DFT results

Q: What does DFT (PBE) give for tetragonal Ag₂GaAlS₄ (I4̄)?
A: The density is 4.184 g/cm³, the mean distance to the nearest neighbour is 2.356 Å, the lattice constant a is 5.758 Å, the lattice constant c is 10.55 Å and the mean distance from the Ag site to its 4 nearest neighbours is 2.568 Å.

Q: What does DFT (PBEsol) give for CoPtGe2 (P21)?
A: The density is 11.59 g/cm³, the mean distance to the nearest neighbour is 2.396 Å, the lattice constant a is 4.589 Å, the lattice constant b is 4.521 Å, the lattice constant c is 5.517 Å and the β of the conventional cell is 92.07 °.

Q: What does DFT (PBE) give for rhombohedral CuMnS₂ (R3̄m) (remark: not the ground state)?
A: The density is 4.885 g/cm³, the mean distance to the nearest neighbour is 2.491 Å, the lattice constant a is 3.531 Å, the lattice constant c is 17.25 Å and the mean distance from the S site to its 6 nearest neighbours is 2.494 Å.

Q: What does DFT (PBEsol) give for trigonal Fe₃Co₂Ni (P3̄m1)?
A: The density is 8.595 g/cm³, the mean distance to the nearest neighbour is 2.424 Å, the lattice constant a is 3.972 Å, the lattice constant c is 4.865 Å and the mean distance from the Ni site to its 14 nearest neighbours is 2.592 Å.